Simulation summary

At the transition-state theory on HSE06-D3(BJ)//r2SCAN+rVV10 level, the ligand transfer F* + B(CH3)3 → CH3* + BF(CH3)2, which hands CH3 to a top Si atom (originally bonded to 3 O and 1 F) on amorphous-phase SiO2, θ(F) = 4.1 nm⁻² (A = 1.45 nm² per surface cell) (remark: r2SCAN+rVV10 missed its lab check on barriers; one patch of a glass that a learned potential made; the surface is metastable, as it has a lower form) shows a log10 of the rate of crossing the barrier in s⁻¹ (from the gas at 1 Torr, per free site, 150 °C) of -19.6, a log10 of the rate of crossing the barrier in s⁻¹ (from the gas at 1 Torr, per free site, 250 °C) of -15.9, a log10 of the rate of crossing the barrier in s⁻¹ (from the gas at 1 Torr, per free site, 350 °C) of -13.3, a log10 of the rate constant of crossing the barrier in s⁻¹ (from the adsorbed state, 150 °C) of -12.8, a log10 of the rate constant of crossing the barrier in s⁻¹ (from the adsorbed state, 250 °C) of -8.2 and a log10 of the rate constant of crossing the barrier in s⁻¹ (from the adsorbed state, 350 °C) of -5.1. At the transition-state theory on HSE06-D3(BJ)//r2SCAN+rVV10 with a CCSD(T) cluster correction level, the etch step (*Ge)GeH3 + HCl(g) → *GeH + GeH3Cl(g) (HCl breaking the last Ge-Ge back bond) on H-terminated Ge(111) (one H per surface Ge atom) (1.25 nm² slab model) (remark: r2SCAN+rVV10 missed its lab check on barriers) shows a log10 of the rate of crossing the barrier in s⁻¹ (from the gas at 1 Torr, per free site, 25 °C) of -26.0, a log10 of the rate of crossing the barrier in s⁻¹ (from the gas at 1 Torr, per free site, 250 °C) of -13.9, a log10 of the rate of crossing the barrier in s⁻¹ (from the gas at 1 Torr, per free site, 600 °C) of -7.3, a log10 of the rate constant of crossing the barrier in s⁻¹ (from the adsorbed state, 25 °C) of -20.4 and a log10 of the rate constant of crossing the barrier in s⁻¹ (from the adsorbed state, 250 °C) of -7.6. According to transition-state theory on ωB97M-V//r2SCAN+rVV10 with a CCSD(T) cluster correction, the reaction Ge2H6(g) + H* → GeH3* + GeH4(g) (exchange with a surface group; the molecule's Ge atom gives one of its own H atoms to the leaving group, and takes the surface's) at a surface Si atom that is rebonded to a step on H-covered Si(001)-2×1 with rebonded SB steps (4.73 nm² cell) (remark: not checked against measurements) has a log10 of the rate of crossing the barrier in s⁻¹ (from the gas at 1 Torr, per free site, 400 °C) of -6.1, a log10 of the rate of crossing the barrier in s⁻¹ (from the gas at 1 Torr, per free site, 600 °C) of -3.9, a log10 of the rate of crossing the barrier in s⁻¹ (from the gas at 1 Torr, per free site, 800 °C) of -2.4, a log10 of the rate of crossing the barrier in s⁻¹ (from the gas at 1 Torr, per free site, 1000 °C) of -1.4, a log10 of the rate constant of crossing the barrier in s⁻¹ (from the adsorbed state, 400 °C) of 0.9 and a log10 of the rate constant of crossing the barrier in s⁻¹ (from the adsorbed state, 600 °C) of 3.8.